Computed values

| Crystal | Symmetry | Case | Method | Remark | Result |
|---|---|---|---|---|---|
| (100)-oriented RuCuAg surface | I4mm | 3.9 Å thick film | DFT (PBEsol) | - | density of states within about 0.2 eV of the Fermi level 1.337 states/eV per atom |
| (11-20)-oriented NiFe surface | P-6m2 | 7.4 Å thick film | DFT (PBE) | - | density of states within about 0.2 eV of the Fermi level 1.004 states/eV per atom; largest spin moment on one atom 3.084 μB |
| (100)-oriented BaFe2PAs surface | I4mm | 5.8 Å thick film | RPBE | doubtful | density of states within about 0.2 eV of the Fermi level 1.238 states/eV per atom |
| LiAg2Cd | P4/mmm | - | PBE+D3(BJ) | - | density of states within about 0.2 eV of the Fermi level 0.301 states/eV per atom; mean Fermi velocity 10.49 10⁵ m/s |
| corundum-type dititanium trioxide | - | - | DFT (PBE) | doubtful | density of states within about 0.2 eV of the Fermi level 0.414 states/eV per atom |
| (11-20)-oriented PdAg3 surface | P-6m2 | 8.5 Å thick film | DFT (PBE) | doubtful | density of states within about 0.2 eV of the Fermi level 0.548 states/eV per atom |
| NbSe2 | P63/mmc | sheet, 4 layers | DFT (LDA) | - | density of states within about 0.2 eV of the Fermi level 0.910 states/eV per atom |
| MgHg2 | I4/mmm | - | DFT (PBE) | - | density of states within about 0.2 eV of the Fermi level 0.285 states/eV per atom; mean Fermi velocity 10.27 10⁵ m/s |
| RhNiAs | P4/nmm | - | DFT (PBE) | - | density of states within about 0.2 eV of the Fermi level 0.158 states/eV per atom |
| (110)-oriented AgCu surface | P4/nmm | 5.9 Å thick film | DFT (PBEsol) | doubtful: the k-mesh, or the interpolation on it, may be too coarse | density of states within about 0.2 eV of the Fermi level 0.407 states/eV per atom |
| rock-salt TiN | Fm-3m | (001) surface, 6.3 Å film | BLYP | - | density of states within about 0.2 eV of the Fermi level 0.399 states/eV per atom |
| Au3Bi | Pmmn | - | DFT (PBE) | doubtful | density of states within about 0.2 eV of the Fermi level 0.426 states/eV per atom |
| B2 IrAl | Pm-3m | (110) surface, 4.2 Å film | DFT (r2SCAN) | - | density of states within about 0.2 eV of the Fermi level 0.659 states/eV per atom |
| VTaC2 | - | (11-20) film, about 9 Å thick ({110} on the underlying cubic axes), with Mo for the outermost V | DFT (PBEsol) | - | density of states within about 0.2 eV of the Fermi level 0.469 states/eV per atom |
| (010)-oriented nickel trialuminide surface | Pnma | 7.3 Å thick film | DFT (r2SCAN) | - | density of states within about 0.2 eV of the Fermi level 0.439 states/eV per atom |
| (10-10)-oriented β-niobium subnitride surface | - | 4.6 Å thick film | DFT (r2SCAN) | - | density of states within about 0.2 eV of the Fermi level 0.676 states/eV per atom |
| (001)-oriented Ni3Sn2Sb2 surface | C2/m | 10.2 Å thick film | DFT (PBEsol) | - | density of states within about 0.2 eV of the Fermi level 0.478 states/eV per atom |
| TiNbGe2Si2 | F222 | (110) surface, 8.5 Å film | rev-vdW-DF2 | - | density of states within about 0.2 eV of the Fermi level 0.592 states/eV per atom |
| ZrSnSe4 | P2/m | freestanding sheet, 2L | DFT (r2SCAN) | - | density of states within about 0.2 eV of the Fermi level 0.164 states/eV per atom |
| (110)-oriented gold surface | Fm-3m | 11.4 Å thick film | DFT (PBE) | - | density of states within about 0.2 eV of the Fermi level 0.350 states/eV per atom |
| Pd | Fm-3m | (001) surface, 13.7 Å film | DFT (PBE) | - | density of states within about 0.2 eV of the Fermi level 2.172 states/eV per atom |
| (001)-oriented FeB-type hafnium monosilicide surface | - | 7.9 Å thick film | revPBE | - | density of states within about 0.2 eV of the Fermi level 0.748 states/eV per atom |
| (100)-oriented RuNi surface | C2/m | 12.5 Å thick film | DFT (LDA) | - | density of states within about 0.2 eV of the Fermi level 1.289 states/eV per atom |
| (001)-oriented CoAl5 surface | P2/m | 13.0 Å thick film | DFT (PBE) | - | density of states within about 0.2 eV of the Fermi level 0.535 states/eV per atom |